DFT results

| Compound | Symmetry | Functional | Remark | Result | measured |
|---|---|---|---|---|---|
| Ca7TiRu16O48 | #157 | r2SCAN meta-GGA | the magnetic order is undecided | largest local moment 1.42 μB; saturation magnetisation μ_0M_s 0.05 T; energy gain of the FM state over the most stable alternative spin configuration -113 meV per magnetic atom | - |
| SrMg2Pt | #63 | r2SCAN+rVV10 | - | bulk modulus K 45 GPa | - |
| CaCo2Si3 | #63 | r2SCAN meta-GGA | - | volume per atom 14.2 Å³ per atom | - |
| HgCd3Te4 | #215 | a fit to the RPA's screening (on r2SCAN's bands) | - | screening wavenumber 1.12 Å⁻¹ | - |
| AgCu2AsS4(001) surface | #121 | r2SCAN meta-GGA | - | E_surf 0.37 J/m^2 | - |
| tetragonal Cd3P2 | - | r2SCAN meta-GGA | - | volumetric mass density 5.56 g/cm3; energy relative to competing phases -28 meV atom⁻¹; E_coh 2.15 eV/atom | density 5.6 g/cm³ (tetragonal Zn3P2 type, X-ray) |
| FePt4(121) surface | #87 | r2SCAN meta-GGA | - | E_surf 1.64 J/m^2 | - |
| LuNi4B | #191 | r2SCAN meta-GGA | - | bulk modulus K 183 GPa | - |